With rVV10, we obtain for RhMnNi2Se8 (space group C2/m) (remark: not the ground state) a volume of 20.0 Å³/atom.
Calculations on tetragonal NbMoF6 (space group P4/mmm) with DFT-r2SCAN yield a volume of 17.2 Å³/atom.
With DFT-r2SCAN, we obtain for TaW2MoN4 (space group P-6m2) a volume of 10.2 Å³/atom.
With rVV10, we obtain for TlOCl (space group Pmmn) a volume of 21.6 Å³/atom.
With MACE-MPA-0 (machine-learned potential), we obtain for monoclinic Rb4Cu3AuO8 (space group Cm) a volume of 20.9 Å³/atom.
Calculations on orthorhombic CaYIr2Ga (space group Imm2) with DFT-PBEsol yield a volume of 19.7 Å³/atom.
Calculations on monoclinic Ba3SrAg4As2Sb2 (space group Cm) with DFT-PBEsol yield a volume of 27.9 Å³/atom.
Calculations on orthorhombic Ni6TiSi3Ge (space group Amm2) with DFT-HSE06 yield a volume of 11.9 Å³/atom.
With MACE-MPA-0 (machine-learned potential), we obtain for triclinic BaSrIrBiO6 (space group P1) a volume of 15.3 Å³/atom.
With optB86b-vdW, we obtain for cubic ScAl3N4 (space group P-43m) a volume of 11.5 Å³/atom.
With PET-MAD-S 1.6 (machine-learned potential), we obtain for cubic CsAcCl4 (space group Fd-3m) a volume of 34.5 Å³/atom.
Calculations on MgCu3O4 (space group Cmmm) with SOGGA (remark: doubtful) yield a volume of 9.4 Å³/atom.
Calculations on orthorhombic K2VCl3F (space group Immm) with DFT-PBEsol (remark: not the ground state) yield a volume of 22.6 Å³/atom.
Calculations on rhombohedral In6Sn7 (space group R-3m) with MACE-MPA-0 (machine-learned potential) yield a volume of 29.0 Å³/atom.
With PET-OMAD-S (machine-learned potential), we obtain for tetragonal Pd5PtPb14 (space group I4mm) a volume of 24.7 Å³/atom.
Calculations on hexagonal Rb3OI (space group P63/mmc) with DFT-PBEsol yield a volume of 35.6 Å³/atom.
Calculations on tetragonal In2AlPSb2 (space group I-4m2) with DFT-PBEsol yield a volume of 29.5 Å³/atom.
Calculations on tetragonal YHf2Rh3 (space group P4/mmm) with DFT-r2SCAN yield a volume of 18.3 Å³/atom.
With DFT-PBEsol, we obtain for trigonal HfNb2C3 (space group P-3m1) a volume of 11.4 Å³/atom.
Calculations on orthorhombic Cu2TaNb3Sb6 (space group Fmm2) with DFT-PBEsol yield a volume of 19.2 Å³/atom.
Calculations on K2NaAu3C6 (space group C2/m) with PET-OMat-S (machine-learned potential) yield a volume of 22.9 Å³/atom.
Calculations on hexagonal Mg3RuRh2Sn3 (space group P-62m) with PET-OMat-S (machine-learned potential) yield a volume of 18.3 Å³/atom.
Calculations on trigonal CsPbTlCl6 (space group P312) with DFT-HSE06 yield a volume of 38.5 Å³/atom.
With AM05, we obtain for monoclinic VH4O2ICl (space group Cm) (remark: not the ground state) a volume of 14.9 Å³/atom.
With DFT-PBEsol, we obtain for Ce4B3C5 (space group Pmm2) a volume of 12.8 Å³/atom.
Calculations on CoPt2Al4 (space group P2/m) with PET-OMat-S (machine-learned potential) yield a volume of 14.7 Å³/atom.
With DFT-PBEsol, we obtain for Ag2Al2SSe3 (space group C2) a volume of 23.1 Å³/atom.
Calculations on Sn4Hg2Se2STe3 (space group Pm) with DFT-r2SCAN yield a volume of 30.8 Å³/atom.
With DFT-PBEsol, we obtain for tetragonal Ag3Al5 (space group P4/mmm) a volume of 16.3 Å³/atom.
Calculations on TaIr2Ga (space group I4/mmm) with DFT-PBEsol yield a volume of 14.8 Å³/atom.
Calculations on tetragonal ZnInGa (space group P4/nmm) with DFT-PBEsol yield a volume of 19.3 Å³/atom.
Calculations on Cd6S5Se (space group C222) with DFT-r2SCAN yield a volume of 25.9 Å³/atom.